Crystal & Method & Remark & Energy separation to the next level [meV] \\
\hline
Cd-doped InP (1×10¹³ cm⁻³) under +0.58% strain & VASP (r2SCAN) & the next with an even envelope & 27.3 \\
Ge-doped GaAs (1×10¹³ cm⁻³) under −0.31% strain & VASP (r2SCAN) & the next with an even envelope & 11.8 \\
Si-doped GaAs (1×10¹³ cm⁻³) under −0.31% strain & effective-mass theory with HSE06 parameters and dopant level & the next with an even envelope & 12.4 \\
+0.15%-strained Si with [B] = 4 × 10¹⁴ cm⁻³ & VASP (PBEsol) & the next with an even envelope & 9.70 \\